{"compound": "bare Mo(110) surface", "system": "surface Mo atom (bonded to 10 Mo, and to 2 C of the adsorbate; 0.1 Å above the adsorbate-free surface's top heavy atom) beside reacted PhSH (split into C6H5S (on Mo) and H (on Mo)), coverage 0.89 × 10¹⁴ cm⁻²", "method": "PBEsol ΔSCF on r2SCAN+rVV10 geometries", "remark": "its lab check passed, but had no case like this; other products may be lower", "Fermi-referenced Mo 3d5/2 XPS binding energy calibrated to a single measured peak [eV]": 227.80, "ΔEB(Mo 3d5/2) relative to the substrate line [eV]": -0.10}